DFT results

OH-terminated α-cristobalite SiO2(101) bearing 4.9 single Si–OH groups per square nanometer, O atom (in C9H17N2O3Zr; bonded to 2 O) of the adsorbed product of the step O-Zr(C5H5)(NMe2)2* + O3 → O-Zr(NMe2)2(C5H5O3)* (earlier: ZrCp(NMe2)3 binds at O-H and loses NMe2 as HNMe2), 0.61 nm⁻² coverage / r²SCAN ΔSCF on r²SCAN+rVV10 geometries (remark: its lab check passed, but had no case like this; the product may have lower forms; less sure, as electrons probably drifted into a level that the hole pulls down) / binding energy Eb of the oxygen 1s level with respect to the vacuum level of the surface without adsorbates (calibrated to one measured line): 540.10 eV / O 1s chemical shift referenced to the substrate's own O 1s line: 2.13 eV / final-state contribution to the O 1s core-level shift relative to the substrate peak: -1.25 eV
hydroxylated monoclinic HfO2(001), with 7.6 bridging OH per nm², surface O atom (bonded to H and 2 Hf, and to Mg of the adsorbate; 0.2 Å above the adsorbate-free surface's top heavy atom) beside the adsorbed product of the step O-H* + MgCp2 → O-Mg(C5H5)* + CpH, coverage 0.95 per nm² / PBEsol ΔSCF on r²SCAN+rVV10 geometries (remark: its lab check passed, but had no case like this; the product may have lower forms) / binding energy Eb of the oxygen 1s level with respect to the vacuum level of the surface without adsorbates (calibrated to one measured line): 537.01 eV / O 1s chemical shift referenced to the substrate's own O 1s line: 1.61 eV